| Formula | Symmetry | Case | Functional | Result |
|---|---|---|---|---|
| NiZnSn2 | P-3m1, trigonal | -1% isotropic strain within the (0001) plane | LDA | lowest Γ-point phonon frequency excluding acoustic modes (imaginary reported as negative) 142.3 cm-1 |
| ordered Sn0.5Si0.5O2 | Cmmm, orthorhombic | - | PBE | lowest Γ-point phonon frequency excluding acoustic modes (imaginary reported as negative) 142.2 cm-1; mean high-frequency relative permittivity 4.155 |
| ordered VSi0.5Ge1.5 | Amm2, orthorhombic | - | PET-OMat-S (machine-learned potential) | lowest Γ-point phonon frequency excluding acoustic modes (imaginary reported as negative) 134.0 cm-1 |
| ScInAl2N4 | I-4, tetragonal | - | PET-OMAD-S (machine-learned potential) | lowest Γ-point phonon frequency excluding acoustic modes (imaginary reported as negative) 169.6 cm-1 |